Calculated properties

r2SCAN meta-GGA run on Zn2TiZr2 [No. 65] finished: zirconium 4d density of states at the Fermi energy per eV per zirconium atom = 1.27, titanium 3d density of states at the Fermi energy per eV per titanium atom = 1.03, zinc 3d density of states at the Fermi energy per eV per zinc atom = 0.023
r2SCAN meta-GGA run on Al2AgLa8 [No. 71] finished: lanthanum 5d density of states at the Fermi energy per eV per lanthanum atom = 1.22, lanthanum 4f density of states at the Fermi energy per eV per lanthanum atom = 0.13, silver 4d density of states at the Fermi energy per eV per silver atom = 0.068, aluminum 3p density of states at the Fermi energy per eV per aluminum atom = 0.37
r2SCAN meta-GGA run on ZnRh5Ca2As2 [No. 127] finished: calcium 3d density of states at the Fermi energy per eV per calcium atom = 0.086, rhodium 4d density of states at the Fermi energy per eV per rhodium atom = 0.32, zinc 3d density of states at the Fermi energy per eV per zinc atom = 0.007, arsenic 4s density of states at the Fermi energy per eV per arsenic atom = 0.042, arsenic 4p density of states at the Fermi energy per eV per arsenic atom = 0.14
r2SCAN meta-GGA run on NiSmP [No. 194] finished: samarium 5d density of states at the Fermi energy per eV per samarium atom = 0.87, nickel 3d density of states at the Fermi energy per eV per nickel atom = 0.38, phosphorus 3p density of states at the Fermi energy per eV per phosphorus atom = 0.19
r2SCAN meta-GGA run on Ti4Fe2O [Fd-3m] finished: titanium 3d density of states at the Fermi energy per eV per titanium atom = 0.40, iron 3d density of states at the Fermi energy per eV per iron atom = 0.39, oxygen 2p density of states at the Fermi energy per eV per oxygen atom = 0.015
r2SCAN meta-GGA run on Hf3Al2N [P4132] finished: hafnium 5d density of states at the Fermi energy per eV per hafnium atom = 0.91, aluminum 3p density of states at the Fermi energy per eV per aluminum atom = 0.18, nitrogen 2p density of states at the Fermi energy per eV per nitrogen atom = 0.096
r2SCAN meta-GGA run on AlGa5V4 [No. 83] finished: vanadium 3d density of states at the Fermi energy per eV per vanadium atom = 0.93, gallium 4s density of states at the Fermi energy per eV per gallium atom = 0.015, gallium 4p density of states at the Fermi energy per eV per gallium atom = 0.12, aluminum 3p density of states at the Fermi energy per eV per aluminum atom = 0.11
r2SCAN meta-GGA run on GaIn4Zn [No. 97] finished: zinc 3d density of states at the Fermi energy per eV per zinc atom = 0.011, indium 5s density of states at the Fermi energy per eV per indium atom = 0.13, indium 5p density of states at the Fermi energy per eV per indium atom = 0.32, gallium 4s density of states at the Fermi energy per eV per gallium atom = 0.11, gallium 4p density of states at the Fermi energy per eV per gallium atom = 0.30
r2SCAN meta-GGA run on AuAgPt [No. 12] finished: platinum 5d density of states at the Fermi energy per eV per platinum atom = 0.66, silver 4d density of states at the Fermi energy per eV per silver atom = 0.048, gold 5d density of states at the Fermi energy per eV per gold atom = 0.13
r2SCAN meta-GGA run on Zr2PdCuF11 [No. 12] finished: copper 3d density of states at the Fermi energy per eV per copper atom = 2.81, palladium 4d density of states at the Fermi energy per eV per palladium atom = 2.75, zirconium 4d density of states at the Fermi energy per eV per zirconium atom = 0.053, fluorine 2p density of states at the Fermi energy per eV per fluorine atom = 0.058
r2SCAN meta-GGA run on ZnLa3 [No. 123] finished: lanthanum 5d density of states at the Fermi energy per eV per lanthanum atom = 0.78, lanthanum 4f density of states at the Fermi energy per eV per lanthanum atom = 0.091, zinc 3d density of states at the Fermi energy per eV per zinc atom = 0.013
r2SCAN meta-GGA run on Ir5BaSi3 [No. 63] finished: barium 5d density of states at the Fermi energy per eV per barium atom = 0.36, iridium 5d density of states at the Fermi energy per eV per iridium atom = 0.69, silicon 3p density of states at the Fermi energy per eV per silicon atom = 0.27